MoS2 (moly disulfide) (P63/mmc, no. 194), 2H, (0001)[1-100] shear, all other stress components relaxed by r2SCAN+rVV10 -> smallest molybdenum–sulfur separation at maximum stress between atoms that were neighbours at zero strain 2.4 angstrom, largest separation of initially neighbouring molybdenum and sulfur atoms at the highest stress reached 2.41 angstrom